DFT results

compound; symmetry; case; method; remark; result
zinc oxide; P63mc; wurtzite, (10-10)[0001] shear, all other stress components relaxed; PBEsol; past the first instability in r2SCAN; "true shear stress (at 31.5% shear strain) 10.9 GPa; true shear stress (at 33.2% shear strain) 11.1 GPa; true shear stress (at 35% shear strain) 10.9 GPa"
bare amorphous HfO2 surface; -; reaction Hf* + TiCl4(g) → [1 Ti in Hf's place]* + HfCl4(g) at a top Hf atom (originally bonded to 5 O), cell area 1.19 nm²; r2SCAN+rVV10; "not checked against measurements; one patch of a glass that a learned potential made"; reaction energy of the conversion 0.42 eV
reactant complex of the gas-phase abstraction Ir(EtCp)(chd) + H → Ir(cyclo[CH2CHCHCHCHCH])(EtCp) + H2; -; "doublet; chd: 1,3-cyclohexadiene"; PW6B95-D3(BJ)//ωB97X-D3(BJ); not checked against measurements; enthalpy at 298 K relative to the separated reactants -102.8 kJ/mol
third transition state in the aqueous cleavage of the Si-O bond of SiF3-OB(OH)2 (a cluster model of borosilicate glass) by HF with H3O⁺; -; "3 further explicit waters, etchant at 1 mol/L, its parts already together, associative path; at this point: Si-O breaks"; ωB97M-V/SMD//B3LYP-D4; -; "Si-O Wiberg bond order (bond to the leaving group) 0.04; intrinsic atomic orbital charge on the central Si 2.09 e; intrinsic atomic orbital charge on the leaving O -0.74 e"